Simulation summary

## Mo2Se2Te4W (P3m1)
r2SCAN+rVV10 results
distance to the next valence band: 0.12 eV

## BaCaMo2O8 (barium calcium molybdenum oxide) (I-4m2)
r2SCAN results
mean electron mass: 1.30 electron masses

## Sb2Sc3Te (Immm)
r2SCAN+rVV10 results
elastic constant (C11): 126 GPa
elastic constant (C12): 22.8 GPa
elastic constant (C13): 64.2 GPa
elastic constant (C22): 173 GPa
elastic constant (C23): 22.6 GPa
elastic constant (C33): 125 GPa

## Ba-Au-Ga compound BaAu5Ga2 (Pnma)
r2SCAN results
mean Bader charge (Ba): 1.40 e
mean Bader charge (Au): -0.54 e
mean Bader charge (Ga): 0.66 e